DFT (PBEsol) predicts that adsorbed atomic H on the (110) surface of RuAl [Pm-3m] (unreconstructed, with the step along [1-11], on the vicinal (5 4 -1) surface with terraces 10.9 Å wide, one H per 10.3 Å of step, with H at the step, bonded to 1 Ru of the step's foot and 1 Ru of the step's edge) (remark: not checked against measurements) has an energy relative to the most stable terrace site of 0.14 eV.